First-principles data

With DD-RSH-CAM, we obtain for Fe_Mo in 2H-molybdenum diselenide a distance from the Fe atom to its nearest neighbour, Se (charge 0) of 2.55 Å, a displacement of the Fe atom from the lattice site (charge 0) of 0.03 Å, a distance from the Fe atom to its nearest neighbour, Se (charge -1) of 2.54 Å, a displacement of the Fe atom from the lattice site (charge -1) of 0.05 Å, a distance from the Fe atom to its nearest neighbour, Se (charge -2) of 2.51 Å and a displacement of the Fe atom from the lattice site (charge -2) of 0.01 Å.